First-principles data

the reaction W(C2H5)F2* → WF2* + C2H5* on W(110) was studied in rev-vdW-DF2, where its W-C distance in the transition state (breaking bond) equals 2.74 Å, its magnitude of the transition state's imaginary frequency (rigid slab) equals 133 cm-1, its net Bader charge on the adsorbate in the transition state equals -0.81 e and its zero-point correction to the forward barrier equals -0.05 eV.